Computed values

Crystal, Symmetry, System, Method, Remark, Result
Mo1 Si1 Sn1, "P3212, trigonal", "Al_Sn, 11.1% Al-doped", RPBE, -, calculated HOMO-LUMO energy gap ΔEHL 0.000 eV
In3P2As, Pmm2, "neutral As interstitial, 24-atom cell", HSE06, "doubtful: the run may have ended in a false, metastable or unconverged electronic or spin state", calculated HOMO-LUMO energy gap ΔEHL 0.000 eV; total spin moment per cell 0.000 μ_B; max. atomic spin moment ms 0.000 μ_B
Hf1 Se6 Sn1 Zr1, "P3m1, trigonal", "As_Se (site 1 of 6), substituted fraction x = 1/24", PBE+D3(BJ), -, calculated HOMO-LUMO energy gap ΔEHL 0.000 eV
Sb2Se25, C2, middle pair, PBEsol, -, calculated HOMO-LUMO energy gap ΔEHL 0.000 eV
wurtzite CdTe, "P63mc, hexagonal", "V_Te[0], 36-atom simulation cell", PBE, -, calculated HOMO-LUMO energy gap ΔEHL 0.980 eV
O6 Pb2 Ti1 Zr1, "Pmm2, orthorhombic", "Ta_Zr, substituted fraction x = 1/4", PBE0, -, calculated HOMO-LUMO energy gap ΔEHL 0.000 eV
WS3, Pm-3m, -, GFN1-xTB (tight binding), -, calculated HOMO-LUMO energy gap ΔEHL 0.000 eV
Al1 Ga2 In1 Sb4, "Pmm2, orthorhombic", -, optB88-vdW, -, calculated HOMO-LUMO energy gap ΔEHL 0.082 eV
Ga3Al3AsSb5, P1, -, PBEsol, -, calculated HOMO-LUMO energy gap ΔEHL 0.054 eV
SnSiGe2, P3m1, "neutral Sn-on-Ge antisite (site 1 of 6), 36-atom cell", r2SCAN, -, calculated HOMO-LUMO energy gap ΔEHL 0.000 eV
Cd3Zn3TeS2Se3, P31m, "neutral Te-on-Cd antisite, 36-atom cell", PBE0, -, calculated HOMO-LUMO energy gap ΔEHL 1.716 eV
Al2 As4 Ga3 Sb1, "Cm, monoclinic", -, LDA, -, calculated HOMO-LUMO energy gap ΔEHL 0.000 eV